Simulation summary

When Sn₂AgLi₂ (I4₁/amd, #141) is calculated with r2SCAN meta-GGA, the plasma frequency along the a axis is 4.7 eV and the Drude plasma energy ħω_p in the c direction is 3.9 eV.